compound, symmetry, case, measured, functional, result
TaVO₄, No. 109, -, -, r2SCAN+U, density 7.38 g/cm³; energy above competing phases -46 meV/atom
CrTeI, No. 59, -, -, r2SCAN+rVV10, shear modulus 18 GPa; Young's modulus 43 GPa
LiBiSe₂, No. 156, -, -, r2SCAN+rVV10, net moment 0.00 μB per atom
Ag₂CoGe₂Te₅, No. 4, -, -, r2SCAN+rVV10, volume 25.4 Å³ per atom
InZrSbO₆, No. 4, -, -, r2SCAN+rVV10, net moment 0.00 μB per atom
Mg₃W₅Ag₂, No. 67, -, -, r2SCAN, volume 16.9 Å³ per atom
FeSc₄Br₄F, No. 134, -, -, r2SCAN+U, energy of formation -1.57 eV per atom
Ca₄NiO₅, No. 71, -, -, r2SCAN+U, density 3.86 g/cm³; energy above competing phases 70 meV/atom
FeTiO₃F, No. 9, -, -, r2SCAN+U, volume 10.8 Å³ per atom
lithium selenide (Li₂Se), No. 109, -, -, r2SCAN, net moment 0.00 μB per atom
Ca₂SnS₄, No. 227, -, Ca2SnS4 (orthorhombic): band gap = 2.32 eV, TASK, calculated band gap 1.53 eV
BaMg₂Sn, No. 63, -, -, r2SCAN, volume 32.4 Å³ per atom
SrMg₂O₃, No. 71, -, -, the RPA on the volume (on r2SCAN's orbitals), volume by the RPA 12.15 Å³ per atom
molybdenum(IV) oxybromide (MoOBr₂), No. 15, -, -, r2SCAN+U+rVV10, net moment 0.50 μB per atom
Na₂AuAs, No. 63, -, -, HSE06, calculated least direct gap 0.82 eV
Ti₅BAs₃, No. 193, -, -, r2SCAN, bulk modulus 157 GPa
MgMn₃Al₂Ge₂, No. 115, -, -, r2SCAN, net moment 0.47 μB per atom
kesterite Ag₂ZnSiS₄, -, -, -, r2SCANh, energy of formation -0.65 eV per atom
NiIrTaTe₂, No. 62, -, -, r2SCAN+rVV10, bulk modulus 58 GPa
NiHf₂O₅, No. 63, -, -, r2SCAN+U, calculated band gap 3.79 eV
Ba2TeSe, R-3m, -, -, r2SCAN+rVV10, bulk modulus 36 GPa
Ti₅Co₅Sn₂C₃, No. 139, "double counting: fixed, bands: pbesol, kelvin: 600", -, "PBEsol+DMFT at 600 K with a fixed double counting, paramagnetic", "paramagnet's gap by DMFT 0.0 eV; mass enhancement by DMFT 1.91; electronic heat capacity coefficient γ by DMFT, per formula unit 78.7 mJ/(mol K²); paramagnet's largest lasting local moment along one axis by DMFT 0.62 μB; largest instantaneous local moment along one axis by DMFT 1.60 μB"
HfMnZn₂, No. 164, -, -, r2SCAN, density 9.52 g/cm³; energy above competing phases 13 meV/atom; cohesive energy 3.35 eV/atom; states at Fermi level 0.43 per eV per atom
Nb₃V₂Ge, No. 65, -, -, r2SCAN, density 7.89 g/cm³; energy above competing phases 138 meV/atom; cohesive energy 5.57 eV/atom; states at Fermi level 0.88 per eV per atom